Calculated properties

Formula & Space group & Theory & Result \\
\hline
N2SY4Zn & No. 187 & r2SCAN meta-GGA & S 3p PDOS per atom integrated over occupied states 4.7; centre of gravity of the occupied S 3p states with respect to the Fermi energy -4.60 eV \\
Ca2Rh4Ga3Sn & P-4m2 & r2SCAN meta-GGA & Sn 5s PDOS per atom integrated over occupied states 1.3; centre of gravity of the occupied Sn 5s states with respect to the Fermi energy -8.05 eV; Sn 5p PDOS per atom integrated over occupied states 2.6; centre of gravity of the occupied Sn 5p states with respect to the Fermi energy -3.54 eV \\
CuHfInSTe2 & No. 63 & r2SCAN meta-GGA & Te 5s PDOS per atom integrated over occupied states 1.7; occupied Te 5s band center relative to the valence band maximum -11.46 eV; Te 5p PDOS per atom integrated over occupied states 4.4; occupied Te 5p band center relative to the valence band maximum -2.94 eV; S 3p PDOS per atom integrated over occupied states 4.8; occupied S 3p band center relative to the valence band maximum -4.29 eV \\
Lu2Se4Sr & No. 62 & r²SCAN+rVV10 & Lu 5d PDOS per atom integrated over occupied states 1.9; Lu 4f PDOS per atom integrated over occupied states 14; occupied Lu 4f band center relative to the valence band maximum -4.40 eV; Se 4p PDOS per atom integrated over occupied states 4.9; occupied Se 4p band center relative to the valence band maximum -2.15 eV \\